First-principles data

Task: estimate the GGA-PBEsol result for CuMnZn₆ (P4/mmm, no. 123) (+1% biaxial strain in the (001) plane) (remark: doubtful: it relaxed to a cell whose proportions differ from the given one's by over 8%).
Answer: net spin moment 0.36 μ_B/atom

Q: What does optPBE-vdW give for F₂HK (R3̄m, no. 166)?
A: The lowest optical-branch frequency at the BZ center (negative for an imaginary mode) is 133.3 cm^-1.

Task: estimate the MN12-L result for zinc-blende CoN (at 9 GPa).
Answer: theoretical energy gap 0.00 eV

Task: estimate the r2SCAN+rVV10 result for Mg₂O₅Zn₃ (Cm, no. 8).
Answer: volume per atom 11.7 Å³/atom

Q: What does r²SCAN give for TaNbCo4Al6 (I4/mmm)?
A: The volumetric mass density is 7.151 g cm⁻³, the average nearest-neighbour interatomic distance is 2.510 Å, the cell parameter a is 4.007 Å, the unit-cell edge length c is 19.42 Å, the mean nearest-neighbour (NN) distance of niobium for a coordination number of 12 is 2.848 Å and the mean nearest-neighbour (NN) distance of tantalum for a coordination number of 12 is 2.848 Å.

Q: What does HISS give for Ge₃N₂ (R3̄m, no. 166)?
A: The volume per atom is 12.6 Å³/atom.

Q: What does GGA-PBEsol give for C₄Nb₂VW (Cm, no. 8)?
A: The room-temperature resistivity is 68.2 μΩ cm.

Task: estimate the HSE result for TiNbMo3 (R3m).
Answer: near-Fermi-level density of states (DOS, window half-width ≈ 0.2 eV) 0.521 states/eV per atom